Calculated properties

interstitial H in amorphous InGaZnO4, mean over sites by DD-PBE0 + transition-state theory with r2SCAN prefactors (remark: a learned potential made the glass; not checked against measurements; leaves out hops that are too fast for the theory, which lowers the mean) -> log10(k/s⁻¹) for the lowest-barrier proton transfer between O atoms at 400 °C, q = +1 8.3
O-vacancy defect in an a-In-Hf-O film composition of In:Hf = 5:1 (atomic), mean over sites by HSE06 + transition-state theory with r2SCAN prefactors (remark: a learned potential made the glass; not checked against measurements; leaves out hops that are too fast for the theory, which lowers the mean) -> log10 rate constant (s⁻¹) at 100 °C for the lowest-barrier vacancy migration step, q = +2 4.7, log10 rate constant (s⁻¹) at 250 °C for the lowest-barrier vacancy migration step, q = +2 7.0, log10 rate constant (s⁻¹) at 400 °C for the lowest-barrier vacancy migration step, q = +2 8.1